[DFT-PBE] Hf1 O4 Ti1 (space group Pmmm), +1.5% uniaxial strain along [010], other dimensions held (remark: doubtful): electron band mass = 1.02 m0
[GLLB-SC] Be1 Se1 Te1 Zn1 (space group P3m1), -1.5% biaxial strain in the (0001) plane: electron band mass = 0.53 m0
[DFT-PBEsol] rock-salt AgF (space group Fm-3m): mean Fermi speed = 2.139 10⁵ m/s
[PBE+D3(BJ)] Hf1 Sn1 Te6 V1 (space group P3m1): volume = 27.8 Å3/atom
[SevenNet-l3i5+D3(BJ) (machine-learned potential)] spinel Ge₃N₄: volume = 10.1 Å3/atom
[r2SCAN+rVV10] C1 Li4 O6 V1 (space group C2): net magnetic moment μ = 0.08 μB/atom
[HSEsol] In1 O3 Sc1 (space group R3c), +1% biaxial strain in the (10-10) plane: theoretical smallest valence-to-conduction band gap at the same k-point = 4.263 eV
[DFT-r2SCAN] TaTi2MoCN3 (space group P3m1), on the lattice of TaMoW2CN3: N(E_F) = 0.301 states/eV per atom, spin polarization ratio near the Fermi energy = -30.04 %, maximum site-projected spin moment = 0.603 Bohr magnetons